Simulation summary

r2SCAN predicts that an O atom (bonded to 1 In and 2 Ga; 2.55 Å from the defect) at an O vacancy holding one H (charge -1; as H on metal; the missing O was bonded to 3 Ga; nearest metals Ga at 1.7 Å, Ga at 1.7 Å, Ga at 1.7 Å, Ga at 3.5 Å and Ga at 3.7 Å) in In-Ga-Zn oxide (amorphous, 1:4:1 metal atomic ratio) (remark: such values missed their lab check; a learned potential made the glass; metals trap two of the electrons, and in HSE06 such forms are almost never as stable as charge +1) has a C_Q(¹⁷O) of 6.43 MHz and an EFG tensor asymmetry of 0.25. r2SCAN predicts that an O atom (bonded to 3 Ga at 1.85 to 2.02 Å) in amorphous In-Ga-O with In:Ga = 2:1 (defect-free, quenched sample 3) (remark: such values missed their lab check; a learned potential made the glass) has a C_Q(¹⁷O) of 3.99 MHz and an EFG tensor asymmetry of 0.45. LAK on r²SCAN geometries predicts that an O atom (bonded to 2 Ga and 1 Zn; 2.51 Å from the defect) at an O vacancy holding one H (charge +1; as H on metal; the missing O was bonded to 1 Ga and 2 Zn; nearest metals Zn at 1.6 Å, Zn at 1.9 Å, Ga at 2.8 Å, Ga at 3.2 Å and Ga at 3.4 Å) in amorphous Ga-Zn oxide (Ga:Zn = 1:1) (remark: such values missed their lab check; a learned potential made the glass; includes a lasting rearrangement of the glass) has a C_Q(¹⁷O) of 4.14 MHz. HSE06 on r²SCAN geometries predicts that an O atom (bonded to 3 Ga; 1.85 Å from the defect) at an O vacancy (charge +2; the missing O was bonded to 3 Ga; nearest metals Ga at 1.8 Å, Ga at 1.9 Å, Ga at 2.6 Å, Ga at 3.2 Å and Ga at 3.3 Å) in amorphous Ga-Zn-O with Ga:Zn = 5:1 (remark: such values missed their lab check; a learned potential made the glass; includes a lasting rearrangement of the glass) has a C_Q(¹⁷O) of 5.53 MHz. LAK on r²SCAN geometries predicts that an O atom (bonded to 4 Zn; 3.68 Å from the defect) at an O vacancy holding one H (charge -1; as H on metal; the missing O was bonded to 1 Ga and 3 Zn; nearest metals Zn at 1.8 Å, Zn at 1.9 Å, Ga at 2.3 Å, Zn at 2.4 Å and Zn at 3.3 Å) in amorphous Ga-Zn-O with Ga:Zn = 1:2 (remark: such values missed their lab check; a learned potential made the glass; metals trap two of the electrons, and in HSE06 such forms are almost never as stable as charge +1; includes a lasting rearrangement of the glass) has a C_Q(¹⁷O) of 2.60 MHz. r2SCAN gives an O atom (bonded to 4 In at 2.07 to 2.41 Å) in In-Ga-Zn oxide (amorphous, 4:1:1 metal atomic ratio) (defect-free, quenched sample 7) (remark: such values missed their lab check; a learned potential made the glass) a C_Q(¹⁷O) of 2.50 MHz and an EFG tensor asymmetry of 0.56. HSE06 on r²SCAN geometries gives an O atom (bonded to 3 Ga; 2.97 Å from the defect) at an O vacancy holding two H (charge 0; as two H on metals; the missing O was bonded to 2 Ga and 2 Zn; nearest metals Ga at 2.2 Å, Ga at 2.4 Å, Zn at 2.5 Å, Zn at 2.6 Å and Ga at 3.6 Å) in amorphous Ga-Zn-O with Ga:Zn = 2:1 (remark: such values missed their lab check; a learned potential made the glass; the sign means little, as η is near 1) a C_Q(¹⁷O) of 4.87 MHz. HSE06 on r²SCAN geometries predicts that an O atom (bonded to 2 In, 1 Ga and 1 Zn; 2.76 Å from the defect) at an O vacancy holding two H (charge 0; as two H on metals; the missing O was bonded to 1 In, 1 Ga and 1 Zn; nearest metals Zn at 1.8 Å, Ga at 2.1 Å, In at 2.6 Å, Ga at 3.1 Å and Ga at 3.2 Å) in In-Ga-Zn oxide (amorphous, 1:2:1 metal atomic ratio) (remark: such values missed their lab check; a learned potential made the glass) has a C_Q(¹⁷O) of 4.82 MHz. r2SCAN gives an O atom (bonded to 1 In and 3 Zn; 3.71 Å from the defect) at an O vacancy with one H 2.1 Å away (charge -1; as H on metal; the missing O was bonded to 2 In and 2 Zn; the metals nearest to the vacant site are Zn at 1.7 Å, In at 2.0 Å, Zn at 2.3 Å, In at 2.6 Å and Zn at 2.6 Å) in amorphous In-Zn-O with In:Zn = 1:3 (remark: such values missed their lab check; a learned potential made the glass; it may ionize in a larger cell; metals trap two of the electrons, and in HSE06 such forms are almost never as stable as charge +1) a C_Q(¹⁷O) of -2.94 MHz and an EFG tensor asymmetry of 0.35. r2SCAN predicts that an O atom (bonded to 2 In and 2 Zn at 1.97 to 2.34 Å) in amorphous In-Zn-O with In:Zn = 5:1 (defect-free, quenched sample 4) (remark: such values missed their lab check; a learned potential made the glass) has a C_Q(¹⁷O) of 2.34 MHz and an EFG tensor asymmetry of 0.77. r2SCAN predicts that an O atom (bonded to 2 In and 1 Ga; 3.18 Å from the defect) at an O vacancy holding two H (charge +2; as one H on metal and a hydroxyl; the missing O was bonded to 2 Ga; nearest metals Ga at 1.8 Å, Ga at 2.0 Å, Ga at 2.7 Å, In at 3.3 Å and In at 3.5 Å) in amorphous In-Ga-O with In:Ga = 1:2 (remark: such values missed their lab check; a learned potential made the glass; the sign means little, as η is near 1) has a C_Q(¹⁷O) of -4.56 MHz and an EFG tensor asymmetry of 0.96. r2SCAN gives an O atom (bonded to 3 In at 2.07 to 2.16 Å) in amorphous In-Ga-O with In:Ga = 1:1 (defect-free, quenched sample 8) (remark: such values missed their lab check; a learned potential made the glass; the sign means little, as η is near 1) a C_Q(¹⁷O) of 2.93 MHz and an EFG tensor asymmetry of 1. LAK on r²SCAN geometries gives an O atom (bonded to 4 Zn; 2.65 Å from the defect) at an O vacancy (charge +2; the missing O was bonded to 2 In and 2 Zn; nearest metals In at 2.4 Å, In at 2.4 Å, Zn at 2.5 Å, Zn at 2.5 Å and Zn at 2.8 Å) in amorphous In-Zn oxide (In:Zn = 1:2) (remark: such values missed their lab check; a learned potential made the glass; includes a lasting rearrangement of the glass) a C_Q(¹⁷O) of -1.39 MHz. LAK on r²SCAN geometries gives an O atom (bonded to 1 Ga and 2 Zn; to 2 Ga and 2 Zn without the defect; 3.71 Å from the defect) at an O vacancy holding two H (charge +2; as one H on metal and a hydroxyl; the missing O was bonded to 2 In and 2 Zn; nearest metals In at 2.1 Å, In at 2.1 Å, Zn at 2.2 Å, Zn at 2.5 Å and Ga at 3.4 Å) in amorphous InGaZnO4 (cooled at 3 K/ps) (remark: such values missed their lab check; a learned potential made the glass) a C_Q(¹⁷O) of 4.35 MHz. r2SCAN predicts that an O atom (bonded to 1 In, 1 Ga and 1 Zn; 3.61 Å from the defect) at interstitial H (charge -1; as H on metal; nearest metals Ga at 1.6 Å, In at 1.9 Å, Ga at 2.9 Å, In at 3.3 Å and Ga at 3.4 Å) in In-Ga-Zn oxide (amorphous, 2:3:1 metal atomic ratio) (remark: such values missed their lab check; a learned potential made the glass; usually not the lowest form at this charge; includes a lasting rearrangement of the glass) has a C_Q(¹⁷O) of 5.98 MHz and an EFG tensor asymmetry of 0.53. r2SCAN gives an O atom (bonded to 2 In, 1 Ga and 1 Zn; 3.73 Å from the defect) at interstitial H (charge -1; as a hydroxyl; nearest metals Zn at 2.6 Å, Zn at 2.7 Å, In at 2.7 Å, Ga at 3.0 Å and Zn at 3.2 Å) in amorphous In-Ga-Zn oxide (In:Ga:Zn = 2:1:2) (remark: such values missed their lab check; a learned potential made the glass; it may ionize in a larger cell; metals trap two of the electrons, and in HSE06 such forms are almost never as stable as charge +1; includes a lasting rearrangement of the glass) a C_Q(¹⁷O) of -1.86 MHz and an EFG tensor asymmetry of 0.54. r2SCAN predicts that an O atom (bonded to 2 In and 2 Zn; 3.43 Å from the defect) at interstitial H (charge -1; as a hydroxyl; nearest metals Zn at 2.4 Å, Zn at 2.5 Å, Zn at 2.5 Å, Zn at 2.6 Å and In at 3.0 Å) in amorphous In-Zn-O with In:Zn = 2:1 (remark: such values missed their lab check; a learned potential made the glass; it may ionize in a larger cell; metals trap two of the electrons, and in HSE06 such forms are almost never as stable as charge +1) has a C_Q(¹⁷O) of 1.28 MHz and an EFG tensor asymmetry of 0.73. r2SCAN predicts that an O atom (bonded to 1 In and 3 Zn at 1.95 to 2.13 Å) in In-Ga-Zn oxide (amorphous, 2:1:3 metal atomic ratio) (defect-free, quenched sample 6) (remark: such values missed their lab check; a learned potential made the glass) has a C_Q(¹⁷O) of 2.56 MHz and an EFG tensor asymmetry of 0.62. r2SCAN predicts that an O atom (bonded to 4 Zn at 1.91 to 1.98 Å) in amorphous Ga-Zn-O with Ga:Zn = 1:5 (defect-free, quenched sample 6) (remark: such values missed their lab check; a learned potential made the glass) has a C_Q(¹⁷O) of 1.01 MHz and an EFG tensor asymmetry of 0.87. r2SCAN gives an O atom (bonded to 1 Ga and 2 Zn at 1.79 to 1.97 Å) in In-Ga-Zn oxide (amorphous, 5:1:6 metal atomic ratio) (defect-free, quenched sample 6) (remark: such values missed their lab check; a learned potential made the glass) a C_Q(¹⁷O) of 4.33 MHz and an EFG tensor asymmetry of 0.45. r2SCAN predicts that an O atom (bonded to 2 In, 1 Ga and 1 Zn; 3.05 Å from the defect) at an O vacancy holding one H (charge +1; as H on metal; the missing O was bonded to 1 In and 2 Ga; nearest metals Ga at 1.7 Å, Ga at 2.1 Å, In at 2.5 Å, Ga at 3.0 Å and Zn at 3.6 Å) in In-Ga-Zn oxide (amorphous, 3:2:1 metal atomic ratio) (remark: such values missed their lab check; a learned potential made the glass; the sign means little, as η is near 1) has a C_Q(¹⁷O) of 1.97 MHz and an EFG tensor asymmetry of 0.91. r2SCAN gives an O atom (bonded to 3 In and 1 Ga at 1.82 to 2.35 Å) in amorphous In-Ga-O with In:Ga = 3:1 (defect-free, quenched sample 5) (remark: such values missed their lab check; a learned potential made the glass) a C_Q(¹⁷O) of -2.93 MHz and an EFG tensor asymmetry of 0.69. HSE06 on r²SCAN geometries gives an O atom (bonded to 3 Ga at 1.82 to 1.93 Å) in amorphous In-Ga-O with In:Ga = 1:5 (defect-free, quenched sample 6) (remark: such values missed their lab check; a learned potential made the glass) a C_Q(¹⁷O) of 6.54 MHz.